Cu$_3$RhAl$_4$ (space group Cmmm, orthorhombic) / LDA / density of states within about 0.2 eV of the Fermi level 0.203 states/eV per atom
Cs$_2$KCoH$_6$ (space group Fm$\bar{3}$m, cubic) / LDA / volume 14.8 Å³ per atom
Ti2Rh (space group I4/mmm) / PBEsol / resistivity at 300 K 9.6 μΩ cm
Sr4ZnIn (space group P4/mmm), -2.4% uniaxial strain along [001] / r2SCAN+SOC / density of states within about 0.2 eV of the Fermi level 0.737 states/eV per atom / energy relative to the unstrained cell 1.711 meV/atom / uniaxial stress, positive in tension -0.648 GPa
LaCuSn (space group P6$_3$mc, hexagonal), same cell size and shape as LaAuSn / r²SCAN / density of states within about 0.2 eV of the Fermi level 0.179 states/eV per atom
hexagonal LiO, +1.6% (0001) biaxial strain / HSE06+BSE / binding energy of the lowest direct exciton 2.568 eV / energy of the lowest bright exciton 3.598 eV
Sc$_2$S$_3$ (space group R$\bar{3}$c, rhombohedral), (11$\bar{2}$0) biaxial strain, ε$_∥$ = +1.6%, ε$_⊥$ = 0 / r²SCAN / mean distance to the nearest neighbour 2.581 Å / shortest distance from S to its first shell of neighbours 2.579 Å / longest distance from S to its first shell of neighbours 2.647 Å
GaAl$_3$N$_3$P (space group Amm2, orthorhombic) / HISS / volume 12.6 Å³ per atom
antiperovskite Mg$_3$NP / r²SCAN / computed smallest direct gap 2.198 eV
Al$_4$PAs$_2$Sb (space group I$\bar{4}$2m, tetragonal), under uniaxial strain of +1% in the [100] direction / r²SCAN / lowest optical phonon at the zone centre (negative if imaginary) 97.78 cm⁻¹ / mean lattice thermal conductivity at 300 K 41.06 W/(m K) / lattice thermal conductivity across the c axis at 300 K 42.06 W/(m K) / lattice thermal conductivity along the c axis at 300 K 39.06 W/(m K) / mean lattice thermal conductivity at 300 K with a single isotope of each element 41.67 W/(m K)
HfW$_2$O$_8$ (space group P$\bar{3}$m1, trigonal), +0.8% (0001) biaxial strain / r2SCAN+D3(BJ) / energy relative to the unstrained cell 0.770 meV/atom / mean in-plane stress, positive in tension 0.940 GPa
Ba$_2$Au$_2$SnSbGe$_4$ (space group Amm2, orthorhombic) / PET-OMat-S (machine-learned potential) (remark: without LO-TO splitting) / top optical phonon 171 cm⁻¹
YLu$_3$Sb$_2$Te$_2$ (space group Cm, monoclinic) / HSE06 / computed band gap 0.00 eV
La$_2$CuLiSi$_2$ (space group Amm2, orthorhombic) / PBEsol / volume 21.4 Å³ per atom
Sc$_2$AlIn (space group Fm$\bar{3}$m, cubic) / r²SCAN (remark: without LO-TO splitting) / top optical phonon 252 cm⁻¹
Sr2Au3Ge (space group R-3m) / PBEsol / volume 21.9 Å³ per atom